We ran SCAN on MnCr6Al6 (Immm) (remark: doubtful) and found that its spin polarisation near the Fermi level is 2.36 %.
When BaCu2SiSe4 (I222) (under uniaxial strain of +1.6% in the [100] direction) is calculated with HSE06, the volume is 26 Å³ per atom.